Calculated properties

formula, case, theory, remark, result
amorphous 2:3:1 indium-gallium-zinc oxide, "Ga atom (neighbours O at 1.80, 1.87, 1.87 and 1.89 Å; nearest metal Ga at 3.11 Å; 4.17 Å from the defect) at an O vacancy (charge +1; the missing O was bonded to 2 In, 1 Ga and 1 Zn; nearest metals In at 1.9 Å, Zn at 2.2 Å, In at 2.4 Å, Ga at 2.6 Å and Ga at 3.7 Å)", r2SCAN meta-GGA, not checked against measurements; a learned potential made the glass; it may ionize in a larger cell; this method's Ga and In couplings were 30 to 70% too small in two measured radicals; the isotropic part lacks core polarization; this form is never the stable one in HSE06, Fermi contact term of the ⁶⁹Ga nucleus 89.1 MHz; smallest-magnitude ⁶⁹Ga A-tensor principal value 86.1 MHz; principal ⁶⁹Ga HFCC (middle in magnitude) 86.6 MHz; principal ⁶⁹Ga hyperfine coupling constant of largest magnitude 94.5 MHz
bare Cu(111), "reaction [C2F3O2]* + HfCp(NMe2)3 → NMe2* + [C2F3O2]Hf(C5H5)(NMe2)2* (HfCp(NMe2)3 = (cyclopentadienyl)tris(dimethylamido)hafnium) at a full inhibitor layer of CF3COOH (bound by CF3COOH → C2O2F3* + ½ H2; 6.1 per nm²), less one molecule per cell,, 1.48 nm² cell", r²SCAN+rVV10, "not checked against measurements; from a constrained structure, not a true saddle; the adsorbed precursor is ionized, so this holds only at about one per cell", activation barrier from the adsorbed state 1.81 eV
gas-phase ion-pair dissociation e⁻ + C2F3Br → C2F3⁺ + Br⁻ + e⁻, parent molecule: bromotrifluoroethylene, r²SCAN-D4//ωB97X-D3(BJ), not checked against measurements; a ground state's spin is unsure, thermodynamic threshold energy at 0 K 9.79 eV
"free-standing Hf0.5Zr0.5O2 slab (parent phase: monoclinic P21/c, orientation: (010), cation layers: 3)", "interleaved Hf and Zr atomic planes, adsorbate-free", PBEsol on r²SCAN+rVV10 geometries, not checked against measurements; it may have no barrier to the lower form; only metastable, surface energy per unit area (mean of both faces) 2.03 J/m²; ΔE vs. bulk monoclinic (P21/c) 1122.1 meV per cation; vacuum-level difference ΔE_vac between the two sides (absolute value) 0.38 eV
non-crystalline Ga-Zn oxide of metal composition Ga:Zn = 2:1, "O atom (bonded to 1 Ga and 2 Zn; 3.16 Å from the defect) at an O vacancy holding one H (charge +1; as H on metal; the missing O was bonded to 3 Ga; nearest metals Ga at 1.8 Å, Ga at 2.0 Å, Ga at 2.3 Å, Zn at 3.2 Å and Ga at 3.3 Å)", LAK on r²SCAN geometries, such values missed their lab check; a learned potential made the glass, ¹⁷O quadrupolar coupling constant C_Q -3.91 MHz
amorphous SiO2 containing one OH for every six silicon atoms (simulated as Si36O75H6), "reaction Si-O + H2O → Si-OH + H-O of one molecule with one Si-O bond, for one 1.63 Å Si–O bond chosen for its low-energy transition state, attacked Si coordinated by 4 O, leaving O by 2 Si, Si–O–Si angle 138°", PBE0-D3(BJ) on r²SCAN+rVV10 geometries, the glass is a bond-switching model, theoretical zone-center band gap of the bare supercell before adding the molecule 8.26 eV; theoretical reactant-state energy gap of the cell at the Gamma point (molecule alongside) 7.65 eV; theoretical zone-centre energy gap of the cell at the reaction's saddle point 8.01 eV; theoretical Γ-point band gap of the product supercell 8.18 eV
gas-phase dissociative ionization e⁻ + GaMe2(CF3) → GaMe2⁺ + CF3 + 2 e⁻, -, B2GP-PLYP-D3(BJ)//ωB97X-D3(BJ), not checked against measurements, thermodynamic threshold energy at 0 K 9.13 eV
"hydroxylated monoclinic ZrO2(-111), with 4.5 bridging OH per nm²", "bis(ethylcyclopentadienyl)ruthenium adsorbed on a full inhibitor layer of ethanol (bound by EtOH + OH* → C2H5O* + H2O; 4.5 per nm²), 1.33 nm² cell", r²SCAN+rVV10, not checked against measurements, molecular ΔE_ads (negative for binding) -0.74 eV